Calculated properties

O5SbTa [Amm2], uniaxial [010] strain of -0.8% | GGA-PBEsol | lattice constant a 3.842 Å | lattice constant b 3.832 Å | lattice constant c 13.08 Å | density 6.601 g/cm³ | mean distance to the nearest neighbour 1.927 Å | shortest distance from O to its first shell of neighbours 1.863 Å
ordered ZnS0.75Te0.25 [Cm] | GGA-PBEsol | mean distance from the Zn site to its 4 nearest neighbours 2.402 Å
N4Si2Zr [Cc] | SevenNet-l3i5 (machine-learned potential) | volume 11.1 Å³/atom
InGaSb2 [P3m1] | r²SCAN | volume 31.8 Å³/atom
AsFeOsSb3 [Pm] | GGA-PBE | computed band gap 0.00 eV
Br12PtRb4Zr [P-3m1] | GGA-PBEsol | energy of formation -1.45 eV/atom
CsFLaN [R3m], uniaxial [11-20] strain of +1.5% | HSE06@PBE | computed smallest direct gap 2.435 eV
BC8 Sn | GGA-PBE | density of states within about 0.2 eV of the Fermi level 0.273 states/eV per atom
O6Pb2SnTi [R3m], biaxially strained by -1% in the (0001) plane | GGA-PBE | volume 13.3 Å³/atom
cubic KNbO3, biaxially strained by +1% in the (001) plane | GGA-PBEsol (remark: without LO-TO splitting) | top optical phonon 487 cm-1; vs experimental value: unstrained KNbO3 (cubic, Pm-3m): highest zone-centre phonon 815 cm⁻¹ (1180 K, LO3 mode, IR reflectance)
MnP-type GePt [Pnma] | rSCAN | density of states within about 0.2 eV of the Fermi level 0.222 states/eV per atom
β-N4Si3, biaxially strained by -2% in the (0001) plane | GGA-PBEsol (remark: doubtful) | energy relative to the unstrained cell 14.89 meV/atom
Bi2O2Se [I4/mmm], at p = 3 GPa | MACE-MPA-0 (machine-learned potential) | lowest optical phonon at the zone centre (negative if imaginary) 55.15 cm⁻¹
CaCu2Se4Sr [P4/mmm], biaxially strained by -2.25% in the (100) plane | PBE+D3 | density of states within about 0.2 eV of the Fermi level 0.327 states/eV per atom
Co2Ir [I4/mmm] | GGA-PBE (remark: not the ground state) | lowest optical phonon at the zone centre (negative if imaginary) 131.8 cm⁻¹
stishovite (O2Si) | LAK (remark: doubtful: it includes the strain energy of another functional's geometry) | energy relative to the P213 structure 205.3 meV/atom